We ran r²SCAN+rVV10 on a polar o-phase (Pca21) Hf0.5Zr0.5O2 (001) film with 6 layers of metal ions and vacuum on both sides (polar axis c, Hf and Zr in alternate planes, 1×2 cell, with 2 × (OH⁻ added on the positive face and H⁺ added on the negative face), doped with 1 Ge for Hf per 53 Å² cell, dopants in the outermost cation layer at the polarization's negative face) (remark: not checked against measurements; includes a lasting rearrangement of the host) and found that its ΔE_sol(Ge) (rutile GeO2 in, monoclinic HfO2 out) is -0.434 eV per Ge.